First-principles data

According to r²SCAN, MgPd₃ (space group P6₃/mmc) has a mean Bader effective charge Q_B of Mg of 1.61 e and a mean Bader effective charge Q_B of Pd of -0.54 e. At the r²SCAN level, BaFe₂OS₂ (space group Pmmn) shows a mean Bader effective charge Q_B of Ba of 1.52 e, a mean Bader effective charge Q_B of Fe of 1.08 e, a mean Bader effective charge Q_B of O of -1.29 e and a mean Bader effective charge Q_B of S of -1.20 e.